At the r2SCAN+rVV10 level, AlHf3S6 (I41/amd) shows a bulk modulus of 87 GPa. At the r2SCAN+rVV10 level, Cs2RbBaBi4O12 (P4/mmm, No. 123) shows a bulk modulus of 115 GPa. At the DFT (r2SCAN) level, Li3Rh (P63/mmc) shows a bulk modulus of 38 GPa. At the r2SCAN+rVV10 level, KNaSi2O5 (P21/c, No. 14) shows a bulk modulus of 51 GPa.